First-principles data

the reaction Mo(CO)2* → Mo(CO)* + CO* on Mo/N-terminated β-Mo2N(001) by harmonic transition-state theory on r2SCAN+rVV10//rev-vdW-DF2 (remark: the same calculation in rev-vdW-DF2 missed its lab check on barriers; the surface itself rearranges; the saddle has no imaginary mode on a rigid slab) -> log10 of the forward rate constant in s⁻¹ (200 °C) 1.9, log10 of the forward rate constant in s⁻¹ (300 °C) 3.8, log10 of the forward rate constant in s⁻¹ (400 °C) 5.2
reaction SiHCH$_{3}$* → CH$_{3}$* + SiH* on Si-terminated MnP-type RhSi(011) (axes b < a < c) by harmonic transition-state theory on RPBE//rev-vdW-DF2 -> log10 of the forward rate constant in s⁻¹ (200 °C) 3.1, log10 of the forward rate constant in s⁻¹ (300 °C) 4.7, log10 of the forward rate constant in s⁻¹ (400 °C) 5.9, log10 of the backward rate constant in s⁻¹ (300 °C, per site at unit coverages) 3.3
the reaction Hf(N(CH3)2)2* → Hf(CH3NCH2)(N(CH3)2)* + H* on Si-terminated HfSi(210) (axes b < c < a) by harmonic transition-state theory on optB88-vdW//rev-vdW-DF2 (remark: the same calculation in rev-vdW-DF2 missed its lab check on barriers; the barrier may be too low, as DFT didn't follow the whole path) -> log10 of the forward rate constant in s⁻¹ (200 °C) 6.8, log10 of the forward rate constant in s⁻¹ (300 °C) 7.8, log10 of the forward rate constant in s⁻¹ (400 °C) 8.6, log10 of the backward rate constant in s⁻¹ (300 °C, per site at unit coverages) 7.6
surface reaction CCHCHCHC_ads → CCHCHCC_ads + H_ads on Al$_{3}$Sc(111), Al/Sc termination by harmonic transition-state theory on optB88-vdW//rev-vdW-DF2 (remark: the same calculation in rev-vdW-DF2 missed its lab check on barriers; a much lower path may exist) -> log10 of the forward rate constant in s⁻¹ (200 °C) 1.2, log10 of the forward rate constant in s⁻¹ (300 °C) 3.3, log10 of the forward rate constant in s⁻¹ (400 °C) 4.8, log10 of the backward rate constant in s⁻¹ (300 °C, per site at unit coverages) 5.2
the reaction Ti(N(CH3)2)Cp(NH)* → Ti(N(CH3)2)(Cp)* + NH* on N/Ti-terminated TiN(100) by harmonic transition-state theory on r2SCAN+rVV10//rev-vdW-DF2 (remark: the same calculation in rev-vdW-DF2 missed its lab check on barriers) -> log10 of the forward rate constant in s⁻¹ (200 °C) -11.5, log10 of the forward rate constant in s⁻¹ (300 °C) -7.1, log10 of the forward rate constant in s⁻¹ (400 °C) -4.0, log10 of the backward rate constant in s⁻¹ (300 °C, per site at unit coverages) 8.7
the reaction C2H6* → 2 CH3* on Al-terminated Al3Ti(110) by harmonic transition-state theory on rev-vdW-DF2 (remark: this method missed its lab check on barriers) -> log10 of the forward rate constant in s⁻¹ (200 °C) -15.4, log10 of the forward rate constant in s⁻¹ (300 °C) -10.6, log10 of the forward rate constant in s⁻¹ (400 °C) -7.3, log10 of the backward rate constant in s⁻¹ (300 °C, per site at unit coverages) -7.2, log10 of the reaction probability per collision from the gas (300 °C) -22.7
reaction Al(CH3)3* → Al(CH3)2* + CH3* on Al-terminated θ-CuAl2(001) precovered with 2.2 hfac per nm², 1.83 nm² cell, hfac: hexafluoroacetylacetonate by harmonic transition-state theory on RPBE//rev-vdW-DF2 (remark: the layer rearranges into a lower form than its reference; the surface itself rearranges; counts from the reactant's rearranged layer; the search may have missed a lower arrangement of the layer; may be too fast, as any rise to the separated fragments isn't counted; the reactant is unbound in this method, so this means little) -> log10 of the forward rate constant in s⁻¹ (200 °C) -3.7, log10 of the forward rate constant in s⁻¹ (300 °C) -1.2, log10 of the forward rate constant in s⁻¹ (400 °C) 0.5
the reaction AlClI2* → AlI2* + Cl* on Al-terminated Al3Ta(110) by harmonic transition-state theory on r2SCAN+rVV10//rev-vdW-DF2 (remark: the same calculation in rev-vdW-DF2 missed its lab check on barriers; no saddle was found on the path) -> log10 of the forward rate constant in s⁻¹ (200 °C) 8.6, log10 of the forward rate constant in s⁻¹ (300 °C) 9.5, log10 of the forward rate constant in s⁻¹ (400 °C) 10.2, log10 of the backward rate constant in s⁻¹ (300 °C, per site at unit coverages) 13.1, log10 of the reaction probability per collision from the gas (300 °C) 0.0
reaction MoH2Cp2* → MoH2(Cp)* + (Cp)* on Mo(110) precovered with 1.1 (Cp) per nm², surface cell area 1.75 nm² by harmonic transition-state theory on optB88-vdW//rev-vdW-DF2 (remark: the same calculation in rev-vdW-DF2 missed its lab check on clean surfaces' barriers; it may split as it lands; the barrier may be far too high, as the path may not begin at the reactant's lowest pose; may be too fast, as any rise to the separated fragments isn't counted) -> log10 of the forward rate constant in s⁻¹ (200 °C) 8.2, log10 of the forward rate constant in s⁻¹ (300 °C) 9.1, log10 of the forward rate constant in s⁻¹ (400 °C) 9.7
CH$_{3}$C(CH)CH$_{3}$* dissociation to CH$_{3}$C(C)CH$_{3}$* + H* at the (111) surface of nickel by harmonic transition-state theory on optB88-vdW//rev-vdW-DF2 (remark: the same calculation in rev-vdW-DF2 missed its lab check on barriers) -> log10 of the forward rate constant in s⁻¹ (200 °C) 11.1, log10 of the forward rate constant in s⁻¹ (300 °C) 11.6, log10 of the forward rate constant in s⁻¹ (400 °C) 11.9, log10 of the backward rate constant in s⁻¹ (300 °C, per site at unit coverages) 7.0
H abstraction from adsorbed cyclo[CH(SiH)CHCHCHCH] giving adsorbed cyclo[CH(Si)CHCHCHCH] and adsorbed H on Ru/Si-terminated CsCl-type RuSi(110) by harmonic transition-state theory on RPBE//rev-vdW-DF2 -> log10 of the forward rate constant in s⁻¹ (200 °C) 5.5, log10 of the forward rate constant in s⁻¹ (300 °C) 6.9, log10 of the forward rate constant in s⁻¹ (400 °C) 7.9, log10 of the backward rate constant in s⁻¹ (300 °C, per site at unit coverages) 10.4
the reaction CH3NCH2* → CH3NCH* + H* on Si-terminated NiSi2(111) by harmonic transition-state theory on optB88-vdW//rev-vdW-DF2 (remark: the same calculation in rev-vdW-DF2 missed its lab check on barriers) -> log10 of the forward rate constant in s⁻¹ (200 °C) 5.1, log10 of the forward rate constant in s⁻¹ (300 °C) 6.5, log10 of the forward rate constant in s⁻¹ (400 °C) 7.5, log10 of the backward rate constant in s⁻¹ (300 °C, per site at unit coverages) 8.7, log10 of the reaction probability per collision from the gas (300 °C) -0.1
H$_{2}$* + F* → HF* + H* on an Al/Ir-terminated IrAl(110) slab by harmonic transition-state theory on RPBE//rev-vdW-DF2 (remark: only an estimate, as no saddle converged) -> log10 of the forward rate constant in s⁻¹ (200 °C, per site at unit coverages) 9.6, log10 of the forward rate constant in s⁻¹ (300 °C, per site at unit coverages) 9.7, log10 of the forward rate constant in s⁻¹ (400 °C, per site at unit coverages) 9.8, log10 of the backward rate constant in s⁻¹ (300 °C, per site at unit coverages) 11.6
CCHCHCCHC* → CHCCHCHC* + C* on I/Rh(111) (I precoverage = 3.0 nm⁻²), surface cell area 1.01 nm² by harmonic transition-state theory on rev-vdW-DF2 (remark: this method missed its lab check on clean surfaces' barriers) -> log10 of the forward rate constant in s⁻¹ (200 °C) -1.1, log10 of the forward rate constant in s⁻¹ (300 °C) 1.4, log10 of the forward rate constant in s⁻¹ (400 °C) 3.1, log10 of the backward rate constant in s⁻¹ (300 °C, per site at unit coverages) 0.9
bond scission in adsorbed SiHBr yielding SiH* + Br* on the Si/Ti-terminated (131) plane of the C54 polymorph of TiSi$_{2}$ (Miller indices for a < b < c) by harmonic transition-state theory on optB88-vdW//rev-vdW-DF2 (remark: the same calculation in rev-vdW-DF2 missed its lab check on barriers) -> log10 of the forward rate constant in s⁻¹ (200 °C) 12.4, log10 of the forward rate constant in s⁻¹ (300 °C) 12.4, log10 of the forward rate constant in s⁻¹ (400 °C) 12.5, log10 of the backward rate constant in s⁻¹ (300 °C, per site at unit coverages) 6.0
dissociation of adsorbed Cp into adsorbed cyclo[CCHCHCHCH] and an adsorbed H atom on Ru(10$\bar{1}$5) by harmonic transition-state theory on rev-vdW-DF2 (remark: this method missed its lab check on barriers) -> log10 of the forward rate constant in s⁻¹ (200 °C) 10.3, log10 of the forward rate constant in s⁻¹ (300 °C) 10.8, log10 of the forward rate constant in s⁻¹ (400 °C) 11.2, log10 of the backward rate constant in s⁻¹ (300 °C, per site at unit coverages) 6.8
the reaction CH2C(O)CHCHCHCH* + O* → CHCHCHCHC(CH)O* + OH* on Ir(211) by harmonic transition-state theory on rev-vdW-DF2 (remark: this method missed its lab check on barriers; a much lower path may exist) -> log10 of the forward rate constant in s⁻¹ (200 °C, per site at unit coverages) -4.7, log10 of the forward rate constant in s⁻¹ (300 °C, per site at unit coverages) -1.5, log10 of the forward rate constant in s⁻¹ (400 °C, per site at unit coverages) 0.7, log10 of the backward rate constant in s⁻¹ (300 °C, per site at unit coverages) -1.8
CH$_{2}$C(ads) → CHC(ads) + H(ads) on TiSi(210) (Si termination, b < c < a setting) by harmonic transition-state theory on RPBE//rev-vdW-DF2 -> log10 of the forward rate constant in s⁻¹ (200 °C) 1.9, log10 of the forward rate constant in s⁻¹ (300 °C) 3.9, log10 of the forward rate constant in s⁻¹ (400 °C) 5.3, log10 of the backward rate constant in s⁻¹ (300 °C, per site at unit coverages) 7.9
reaction Ir(EtCp)* → Ir* + (EtCp)* on Si-terminated IrSi(011) (axes b < a < c) by harmonic transition-state theory on optB88-vdW//rev-vdW-DF2 (remark: the same calculation in rev-vdW-DF2 missed its lab check on barriers; DFT didn't follow the whole path) -> log10 of the forward rate constant in s⁻¹ (200 °C) -13.5, log10 of the forward rate constant in s⁻¹ (300 °C) -9.0, log10 of the forward rate constant in s⁻¹ (400 °C) -5.8, log10 of the backward rate constant in s⁻¹ (300 °C, per site at unit coverages) 1.8
SiHCl$_{2}$* → SiCl$_{2}$* + H* on the Si-terminated Mo$_{5}$Si$_{3}$(110) surface by harmonic transition-state theory on rev-vdW-DF2 (remark: this method missed its lab check on barriers) -> log10 of the forward rate constant in s⁻¹ (200 °C) 5.9, log10 of the forward rate constant in s⁻¹ (300 °C) 7.2, log10 of the forward rate constant in s⁻¹ (400 °C) 8.2, log10 of the backward rate constant in s⁻¹ (300 °C, per site at unit coverages) 5.8
Si$_{3}$H$_{8}$(ads) → SiH$_{3}$SiH$_{2}$(ads) + SiH$_{3}$(ads) on Mo$_{3}$Si(110) with Si termination by harmonic transition-state theory on optB88-vdW//rev-vdW-DF2 (remark: the same calculation in rev-vdW-DF2 missed its lab check on barriers; an earlier saddle may be higher; it probably has a faster way to split) -> log10 of the forward rate constant in s⁻¹ (200 °C) 8.1, log10 of the forward rate constant in s⁻¹ (300 °C) 9.0, log10 of the forward rate constant in s⁻¹ (400 °C) 9.6, log10 of the reaction probability per collision from the gas (300 °C) 0.0
Al(CH3)Cl2* fragmentation step giving AlCl2* + CH3* on a RhAl(110) slab with an Al/Rh mixed termination by harmonic transition-state theory on RPBE//rev-vdW-DF2 -> log10 of the forward rate constant in s⁻¹ (200 °C) 9.0, log10 of the forward rate constant in s⁻¹ (300 °C) 9.5, log10 of the forward rate constant in s⁻¹ (400 °C) 9.8, log10 of the backward rate constant in s⁻¹ (300 °C, per site at unit coverages) 10.1, log10 of the reaction probability per collision from the gas (300 °C) -1.2
the reaction SiHBr2* → SiHBr* + Br* on Si-terminated tetragonal WSi2(112) by harmonic transition-state theory on RPBE//rev-vdW-DF2 (remark: no saddle, as the path falls straight to the products) -> log10 of the forward rate constant in s⁻¹ (200 °C) 10.8, log10 of the forward rate constant in s⁻¹ (300 °C) 11.1, log10 of the forward rate constant in s⁻¹ (400 °C) 11.3
reaction AlCpI* → Al(Cp)* + I* on Al-terminated γ-TiAl(110) by harmonic transition-state theory on r2SCAN+rVV10//rev-vdW-DF2 (remark: the same calculation in rev-vdW-DF2 missed its lab check on barriers; the slab's lower magnetic state isn't used) -> log10 of the forward rate constant in s⁻¹ (200 °C) 11.4, log10 of the forward rate constant in s⁻¹ (300 °C) 11.6, log10 of the forward rate constant in s⁻¹ (400 °C) 11.7, log10 of the backward rate constant in s⁻¹ (300 °C, per site at unit coverages) 11.6
WO$_{2}$I$_{2}$* dissociation to WO$_{2}$I* + I* at the (110) surface of tungsten by harmonic transition-state theory on RPBE//rev-vdW-DF2 -> log10 of the forward rate constant in s⁻¹ (200 °C) 10.2, log10 of the forward rate constant in s⁻¹ (300 °C) 10.6, log10 of the forward rate constant in s⁻¹ (400 °C) 10.9, log10 of the backward rate constant in s⁻¹ (300 °C, per site at unit coverages) 10.4, log10 of the reaction probability per collision from the gas (300 °C) 0.0
reaction cyclo[CH(SiCl)CHCHCHCH]* → cyclo[CH(Si)CHCHCHCH]* + Cl* on Si-terminated ZrSi2(021) (axes c < a < b) by harmonic transition-state theory on optB88-vdW//rev-vdW-DF2 (remark: the same calculation in rev-vdW-DF2 missed its lab check on barriers) -> log10 of the forward rate constant in s⁻¹ (200 °C) 10.5, log10 of the forward rate constant in s⁻¹ (300 °C) 11.2, log10 of the forward rate constant in s⁻¹ (400 °C) 11.7, log10 of the backward rate constant in s⁻¹ (300 °C, per site at unit coverages) 3.1
SiH$_{3}$CH$_{3}$* → CH$_{3}$* + SiH$_{3}$* on Ni-terminated δ-Ni$_{2}$Si(100) (lattice parameters b < a < c) by harmonic transition-state theory on rev-vdW-DF2 (remark: this method missed its lab check on barriers; it probably has a faster way to split; an earlier saddle may be higher) -> log10 of the forward rate constant in s⁻¹ (200 °C) 3.2, log10 of the forward rate constant in s⁻¹ (300 °C) 4.8, log10 of the forward rate constant in s⁻¹ (400 °C) 6.0, log10 of the backward rate constant in s⁻¹ (300 °C, per site at unit coverages) 5.3, log10 of the reaction probability per collision from the gas (300 °C) 0.0
SiH$_{3}$N(C(CH$_{3}$)(NCH(CH$_{3}$)$_{2}$))(CH(CH$_{3}$)$_{2}$)* → iPr-amd* + SiH$_{3}$* on the Ni/Si-terminated NiSi(111) surface, iPr-amd: N,N'-diisopropylacetamidinate by harmonic transition-state theory on RPBE//rev-vdW-DF2 (remark: the reactant is unbound in this method, so this means little) -> log10 of the forward rate constant in s⁻¹ (200 °C) 4.4, log10 of the forward rate constant in s⁻¹ (300 °C) 5.8, log10 of the forward rate constant in s⁻¹ (400 °C) 6.8
the reaction TaNCl* + H* → TaN* + HCl* on N-terminated ε-TaN(10-11) by harmonic transition-state theory on RPBE//rev-vdW-DF2 (remark: only an estimate, as no saddle converged; a reactant or product has no intact minimum) -> log10 of the forward rate constant in s⁻¹ (200 °C, per site at unit coverages) -25.1, log10 of the forward rate constant in s⁻¹ (300 °C, per site at unit coverages) -18.4, log10 of the forward rate constant in s⁻¹ (400 °C, per site at unit coverages) -13.7
the reaction SiO* → O* + Si* on Si-terminated tetragonal MoSi2(112) by harmonic transition-state theory on r2SCAN+rVV10//rev-vdW-DF2 (remark: the same calculation in rev-vdW-DF2 missed its lab check on barriers; the surface itself rearranges) -> log10 of the forward rate constant in s⁻¹ (200 °C) 2.2, log10 of the forward rate constant in s⁻¹ (300 °C) 4.1, log10 of the forward rate constant in s⁻¹ (400 °C) 5.3
reaction Co(acac)3* → Co(CH3C(O)CHC(CH2)O)(acac)2* + H* on Si-terminated CoSi2(111), acac: acetylacetonate by harmonic transition-state theory on rev-vdW-DF2 (remark: this method missed its lab check on barriers) -> log10 of the forward rate constant in s⁻¹ (200 °C) 4.4, log10 of the forward rate constant in s⁻¹ (300 °C) 5.9, log10 of the forward rate constant in s⁻¹ (400 °C) 7.0, log10 of the backward rate constant in s⁻¹ (300 °C, per site at unit coverages) -3.5, log10 of the reaction probability per collision from the gas (300 °C) -7.1
cyclo[CCHCHCHCHCH]* → cyclo[CCCHCHCHCH]* + H* on the Al-terminated (100) surface of RuAl by harmonic transition-state theory on optB88-vdW//rev-vdW-DF2 (remark: the same calculation in rev-vdW-DF2 missed its lab check on barriers) -> log10 of the forward rate constant in s⁻¹ (200 °C) 0.0, log10 of the forward rate constant in s⁻¹ (300 °C) 2.2, log10 of the forward rate constant in s⁻¹ (400 °C) 3.7, log10 of the backward rate constant in s⁻¹ (300 °C, per site at unit coverages) 3.5